{"compound": "clean Ru(0001) surface", "system": "reaction Ru(EtCp)2 → C14H17Ru* + H* (by C-H scission; Ru(EtCp)2 = bis(ethylcyclopentadienyl)ruthenium) at a full inhibitor layer of FC6H4NH2 (bound by FC6H4NH2 → C6H5NF* + ½ H2; 2.5 per nm²), less one molecule per cell,, 1.57 nm² cell", "method": "optB88-vdW//r²SCAN+rVV10", "remark": "not checked against measurements", "apparent activation energy relative to the separated reactants [eV]": -0.29, "ΔE‡ (from the adsorbed state) [eV]": 0.88, "ΔETS, inhibited minus uninhibited surface, each at its best site [eV]": 1.38, "reaction energy from the separated reactants to the adsorbed products [eV]": -0.94}
{"compound": "clean W(110) surface", "system": "reaction [C4H9S]* + Zr(NMe2)4 → NMe2* + [C4H9S]Zr(NMe2)3 (Zr(NMe2)4 = tetrakis(dimethylamido)zirconium) at a full inhibitor layer of butanethiol (bound by BuSH → C4H9S* + ½ H2; 6.1 per nm²), 1.48 nm² cell", "method": "r²SCAN+rVV10", "remark": "not checked against measurements; an inhibitor lifts off the surface, over an unknown barrier; from a constrained structure, not a true saddle", "apparent activation energy relative to the separated reactants [eV]": 7.51, "ΔE‡ (from the adsorbed state) [eV]": 7.98}
{"compound": "amorphous HfO2 with 6.7 OH per nm²", "system": "reaction Hf(NEtMe)4 → HfC12H32N4(H)* (in which the surface's O-H bond parts, with what it took from the surface in brackets; Hf(NEtMe)4 = tetrakis(ethylmethylamido)hafnium) at a full inhibitor layer of ethanol (bound by EtOH + OH* → C2H5O* + H2O; 5.9 per nm²), less one molecule per cell,, 1.19 nm² cell", "method": "rev-vdW-DF2//r²SCAN+rVV10", "remark": "not checked against measurements; an unconfirmed saddle; one patch of a glass that a learned potential made", "apparent activation energy relative to the separated reactants [eV]": -0.10, "ΔETS, inhibited minus uninhibited surface, each at its best site [eV]": 1.12}
{"compound": "bare TiN(100)", "system": "reaction [C4H9S]* + LaCp3 → C5H5* + [C4H9S]La(C5H5)2 (LaCp3 = tris(cyclopentadienyl)lanthanum) at a full inhibitor layer of butanethiol (bound by BuSH → C4H9S* + ½ H2; 5.6 per nm²), less one molecule per cell,, 1.78 nm² cell", "method": "rev-vdW-DF2//r²SCAN+rVV10", "remark": "not checked against measurements; from a constrained structure, not a true saddle; the reference layer relaxed to a lower form; the top may be a constrained point on the way into the layer", "apparent activation energy relative to the separated reactants [eV]": 1.35}
{"compound": "amorphous SiO2 with 4.1 OH per nm²", "system": "reaction CoCp(CO)2 → Co(C5H5)(CO)* + CO (CoCp(CO)2 = dicarbonyl(cyclopentadienyl)cobalt) at a full inhibitor layer of bis(dimethylamino)dimethylsilane (bound by SiMe2(NMe2)2 + H* → SiC4H12N* + C2H7N; 2.1 per nm²), less one molecule per cell,, 1.45 nm² cell", "method": "ωB97M-V//r²SCAN+rVV10", "remark": "not checked against measurements; one patch of a glass that a learned potential made; the reference layer relaxed to a lower form; the slab has a lower form", "apparent activation energy relative to the separated reactants [eV]": 1.00, "ΔE‡ (from the adsorbed state) [eV]": 1.72, "ΔETS, inhibited minus uninhibited surface, each at its best site [eV]": 0.07, "reaction energy from the separated reactants to the adsorbed products [eV]": 0.82, "reaction energy between isolated reactants and isolated products [eV]": 1.03}
{"compound": "Co native oxide surface model: wurtzite CoO(0001), 5.7 OH/nm², all bridging", "system": "reaction Ru(EtCp)2 → C14H17Ru* + H* (by C-H scission, and then H2O leaves to the gas; Ru(EtCp)2 = bis(ethylcyclopentadienyl)ruthenium) at a full inhibitor layer of (dimethylamino)trimethylsilane (bound by SiMe3(NMe2) + H* → SiC3H9* + C2H7N; 2.8 per nm²), 1.40 nm² cell", "method": "optB88-vdW//r²SCAN+rVV10", "remark": "not checked against measurements; from a constrained structure, not a true saddle; the highest top is that of the by-product's leaving; the true top may be higher; this method nearly closes the oxide's gap", "apparent activation energy relative to the separated reactants [eV]": 2.15, "ΔE‡ (from the adsorbed state) [eV]": 2.96, "energy of an earlier top, at which the bonds change (relative to the separated reactants) [eV]": 1.78}
{"compound": "2×1 reconstruction of Si(100) with one NH₂ and one H coadsorbed on each dimer and NH₂ at the same end of every dimer in a row", "system": "reaction Si-H* + MoOCl4 → Si-(MoOCl4·H)*, 1.18 nm² cell", "method": "rev-vdW-DF2//r²SCAN+rVV10", "remark": "r2SCAN+rVV10 missed its lab check on barriers", "apparent activation energy relative to the separated reactants [eV]": -0.32}
{"compound": "OH-terminated a-MoO₃ (4.1 OH/nm²) as a model for molybdenum native oxide", "system": "reaction [C4H10O3P]* + Ru(tmm)(CO)3 → [C4H10O3P]Ru(tmm)(CO)2* + CO (Ru(tmm)(CO)3 = tricarbonyl(trimethylenemethane)ruthenium) at a full inhibitor layer of butylphosphonic acid (bound by BuPO3H2 + OH* → PC4H10O3* + H2O; 3.4 per nm²), less one molecule per cell,, 1.46 nm² cell", "method": "r²SCAN+rVV10", "remark": "not checked against measurements; a structure isn't fully relaxed; from a constrained structure, not a true saddle; its electronic state is in doubt; may be too low, as electrons probably enter the slab's coarsely sampled conduction band; one patch of a glass that a learned potential made; the reference layer relaxed to a lower form", "apparent activation energy relative to the separated reactants [eV]": 1.22, "ΔE‡ (from the adsorbed state) [eV]": 1.83}
{"compound": "clean Cu(111) surface", "system": "reaction [C3H7O]* + Ru(EtCp)2 → EtCp* + [C3H7O]Ru(EtCp) (Ru(EtCp)2 = bis(ethylcyclopentadienyl)ruthenium) at a full inhibitor layer of isopropanol (bound by iPrOH → C3H7O* + ½ H2; 3.4 per nm²), 1.48 nm² cell", "method": "rev-vdW-DF2//r²SCAN+rVV10", "remark": "not checked against measurements; a lower path may exist; an inhibitor lifts off the surface, over an unknown barrier; from a constrained structure, not a true saddle; includes a rearrangement of the surface; the products lie above the transition state; the top may be a constrained point on the way into the layer", "apparent activation energy relative to the separated reactants [eV]": 1.80}
{"compound": "hydroxylated m-ZrO₂(1̄11) with 4.5 bridging OH/nm²", "system": "reaction MoCl5 → MoCl4* + Cl* at a full inhibitor layer of butanal (bound by butanal + H* → C4H9O*; 3.0 per nm²), less one molecule per cell,, 1.33 nm² cell", "method": "HSE06-D3(BJ)//r²SCAN+rVV10", "remark": "not checked against measurements; an unconfirmed saddle; the true top may be higher", "apparent activation energy relative to the separated reactants [eV]": -3.17, "ΔETS, inhibited minus uninhibited surface, each at its best site [eV]": 0.25}
{"compound": "bare noncrystalline Al₂O₃", "system": "reaction RuCp2 → Ru(C5H5)* + C5H5* (RuCp2 = bis(cyclopentadienyl)ruthenium), 1.11 nm² cell", "method": "optB88-vdW//r²SCAN+rVV10", "remark": "r2SCAN+rVV10 missed its lab check on barriers; a lower path may exist; one patch of a glass that a learned potential made", "apparent activation energy relative to the separated reactants [eV]": 1.16}
{"compound": "hydroxylated wurtzite ZnO(0001), with 5.6 bridging OH per nm²", "system": "reaction O-H* + MoF6 → O-MoF5* + HF (with that O pulled off the surface in the product's settled form), 1.08 nm² cell", "method": "r²SCAN+rVV10", "remark": "this method missed its lab check on barriers; the polar slab has an unscreened field; the saddle may be that of another motion", "apparent activation energy relative to the separated reactants [eV]": -2.28, "largest step barrier relative to a minimum on the path [eV]": 1.25}
{"compound": "adsorbate-free (111) surface of CoSi₂ whose outermost trilayer is Si-Co-Si", "system": "reaction Hf(NMe2)4 → C8H23HfN4* + H* (by C-H scission; Hf(NMe2)4 = tetrakis(dimethylamido)hafnium) at a full inhibitor layer of (dimethylamino)trimethylsilane (bound by SiMe3(NMe2) → SiC5H14N* + H*; 2.7 per nm²), less one molecule per cell,, 1.10 nm² cell", "method": "r²SCAN+rVV10", "remark": "not checked against measurements", "apparent activation energy relative to the separated reactants [eV]": 0.33, "ΔE‡ (from the adsorbed state) [eV]": 1.50, "ΔETS, inhibited minus uninhibited surface, each at its best site [eV]": 2.94, "reaction energy from the separated reactants to the adsorbed products [eV]": -0.43}
{"compound": "distorted cubic TaN(100), bare", "system": "reaction HfCl4 → HfCl3* + Cl* at a full inhibitor layer of aniline (bound by aniline → C6H6N* + ½ H2; 3.9 per nm²), less one molecule per cell,, 1.54 nm² cell", "method": "optB88-vdW//r²SCAN+rVV10", "remark": "not checked against measurements; its electronic state is in doubt; the ideal slab's distortion is peculiar to this cell", "apparent activation energy relative to the separated reactants [eV]": -1.83, "ΔE‡ (from the adsorbed state) [eV]": 0.84, "reaction energy from the separated reactants to the adsorbed products [eV]": -2.65}
{"compound": "bare NiSi(010), in the setting Pnma, whose b is the shortest axis", "system": "reaction Hf(NMe2)4 → Hf(NMe2)3* + NMe2* (Hf(NMe2)4 = tetrakis(dimethylamido)hafnium) at a full inhibitor layer of butanethiol (bound by BuSH → C4H9S* + H*; 4.4 per nm²), 1.13 nm² cell", "method": "r²SCAN+rVV10", "remark": "not checked against measurements; from a constrained structure, not a true saddle; the slab has a lower form", "apparent activation energy relative to the separated reactants [eV]": 4.04, "ΔETS, inhibited minus uninhibited surface, each at its best site [eV]": 6.68}
{"compound": "amorphous InGaZnO₄ with 6.9 OH per 100 Å² of surface", "system": "reaction MoOCl4 → MoOCl3* + Cl*, 1.16 nm² cell", "method": "HSE06-D3(BJ)//r²SCAN+rVV10", "remark": "r2SCAN+rVV10 missed its lab check on barriers; a higher saddle may lie on the way; one patch of a glass that a learned potential made; other bonds change too; the slab has a lower form", "apparent activation energy relative to the separated reactants [eV]": -2.28}
{"compound": "bare Pt(111)", "system": "reaction Hf(NMe2)4 → C8H23HfN4* + H* (by C-H scission; Hf(NMe2)4 = tetrakis(dimethylamido)hafnium) at a full inhibitor layer of acetic acid (bound by AcOH → C2H3O2* + ½ H2; 7.2 per nm²), 1.67 nm² cell", "method": "rev-vdW-DF2//r²SCAN+rVV10", "remark": "not checked against measurements; an inhibitor lifts off the surface, over an unknown barrier; an unconfirmed saddle; includes a rearrangement of the surface; the inhibitors move aside, over an unknown barrier", "apparent activation energy relative to the separated reactants [eV]": 0.43, "ΔE‡ (from the adsorbed state) [eV]": 0.89, "ΔETS, inhibited minus uninhibited surface, each at its best site [eV]": 3.19}
{"compound": "amorphous Si₃N₄ film surface with NH₂ and NH site densities of 4.3 and 4.3 nm⁻², respectively", "system": "reaction N-H* + SiCl4 → N-SiCl3* + HCl, 1.16 nm² cell", "method": "rev-vdW-DF2//r²SCAN+rVV10", "remark": "r2SCAN+rVV10 missed its lab check on barriers; a lower path may exist; an adduct forms first, over the path's highest saddle; its edge-sharing tetrahedra may be unusually reactive; one patch of a glass that a learned potential made; the slab has a lower form", "transition-state energy (relative to the separated reactants, after an earlier step) [eV]": -0.33, "transition-state energy of an earlier step on adsorption (relative to the separated reactants) [eV]": -0.19}
{"compound": "bare C54-TiSi2(001)", "system": "reaction [C2H5O]* + Hf(NMe2)4 → NMe2* + [C2H5O]Hf(NMe2)3 (Hf(NMe2)4 = tetrakis(dimethylamido)hafnium) at a full inhibitor layer of ethanol (bound by EtOH → C2H5O* + H*; 5.1 per nm²), less one molecule per cell,, 1.57 nm² cell", "method": "rev-vdW-DF2//r²SCAN+rVV10", "remark": "not checked against measurements; a lower path may exist; from a constrained structure, not a true saddle; the slab has a lower form", "apparent activation energy relative to the separated reactants [eV]": 1.20, "ΔE‡ (from the adsorbed state) [eV]": 1.92}
{"compound": "disordered RuO₂ on Ru(0001) with an OH density of 3.8 nm⁻² (ruthenium native-oxide model)", "system": "reaction HfCl4 → HfCl3* + Cl* at a full inhibitor layer of 3-hexyne (bound by hexyne → C6H10*; 0.6 per nm²), 1.57 nm² cell", "method": "rev-vdW-DF2//r²SCAN+rVV10", "remark": "not checked against measurements; its electronic state is in doubt; one patch of a glass that a learned potential made", "apparent activation energy relative to the separated reactants [eV]": -1.82, "ΔE‡ (from the adsorbed state) [eV]": 0.32, "ΔETS, inhibited minus uninhibited surface, each at its best site [eV]": -0.17, "reaction energy from the separated reactants to the adsorbed products [eV]": -1.82}
{"compound": "GaN(0001), with OH on three in four of the top Ga atoms and H2O on the rest", "system": "reaction MoCl5 → MoCl5* (in which the surface's O-H bond parts), 1.05 nm² cell", "method": "rev-vdW-DF2//r²SCAN+rVV10", "remark": "r2SCAN+rVV10 missed its lab check on barriers; from a constrained structure, not a true saddle; the polar slab has an unscreened field; the slab has a lower form", "apparent activation energy relative to the separated reactants [eV]": -0.38}
{"compound": "4H-SiC(0001), with one H on each top Si atom", "system": "reaction Si-H* + MoF6 → Si-MoF5* + HF, 0.98 nm² cell", "method": "HSE06-D3(BJ)//r²SCAN+rVV10", "remark": "r2SCAN+rVV10 missed its lab check on barriers; its electronic state is in doubt; on the hexagonally stacked one of this polytype's two terraces", "apparent activation energy relative to the separated reactants [eV]": 1.89}
{"compound": "NiAl(110) (clean surface)", "system": "reaction MoO2Cl2 → MoOCl2* + O* at a full inhibitor layer of butanethiol (bound by BuSH → C4H9S* + ½ H2; 6.5 per nm²), 0.92 nm² cell", "method": "r²SCAN+rVV10", "remark": "not checked against measurements; from a constrained structure, not a true saddle; includes a rearrangement of the surface; the inhibitors move aside, over an unknown barrier; the top may be a constrained point on the way into the layer", "apparent activation energy relative to the separated reactants [eV]": 0.87, "ΔETS, inhibited minus uninhibited surface, each at its best site [eV]": 2.94}
{"compound": "amorphous WO3 with 4.1 OH per nm² (a model of tungsten's native oxide)", "system": "reaction MoCl5 → MoCl4* + Cl* at a full inhibitor layer of acetic acid (bound by AcOH + OH* → C2H3O2* + H2O; 3.4 per nm²), less one molecule per cell,, 1.46 nm² cell", "method": "rev-vdW-DF2//r²SCAN+rVV10", "remark": "not checked against measurements; a higher saddle may lie on the way; an unconfirmed saddle; one patch of a glass that a learned potential made", "apparent activation energy relative to the separated reactants [eV]": -0.43, "ΔE‡ (from the adsorbed state) [eV]": 0.51, "ΔETS, inhibited minus uninhibited surface, each at its best site [eV]": 0.12}